First-principles data

the In₂Ca₃As₄ (010) surface (Pnnm) (terminated by Ca over As) was studied in r2SCAN+rVV10, where its outer atoms move out from slab middle (Ca) equals -0.24 Å.

Within r2SCAN with HSE06 band edges, a Vac_O center in ditellurium pentoxide (Te₂O₅) (P2₁) (Wyckoff 2a, (x, y, z) = (0.17, 0.58, 0.79), μi fixed by the compound's decomposition products) (remark: further charges may be stable) is found to have a formation energy with Fermi level in mid gap of 1.75 eV.

The (130) surface of ZrSe3 (Cmcm) (ending in Se over Se and ZrSe, from the bulk band edges) was studied in r2SCAN+rVV10, where its electron affinity equals 4.88 eV.

An Oᵢ center in tin(II) oxysulfate (Sn₂O(SO₄)) (P-42₁c) was studied in r2SCAN with HSE06 band edges, where its transition level above valence band (0/-2) equals 2.37 eV and its transition level below conduction band (0/-2) equals 2.23 eV.

A vacancy of Ca next to a vacancy of Ca in CaF2 (Fm-3m) was studied in r2SCAN meta-GGA (remark: v_Ca–v_Ca(-4) may not be converged), where its binding energy (positive if they attract) (v_Ca(-2) + v_Ca(-2) → v_Ca–v_Ca(-4)) equals -2.19 eV.

The (011) surface of Zr(SeO3)2 (P21/c) (ending in O over Se and O, from the bulk band edges) was studied in r2SCAN meta-GGA, where its ionization potential equals 8.17 eV.

A P_N center in BeCN₂ (I-42d) was studied in r2SCAN with HSE06 band edges (remark: further charges may be stable), where its emission width at 300 K (hole capture at charge -2) equals 0.63 eV.

The (10-110) surface of TlTbSe2 (R-3m) (ending in Se over TlTb) was studied in r2SCAN+rVV10, where its outer atoms move out from slab middle (Se) equals -0.08 Å.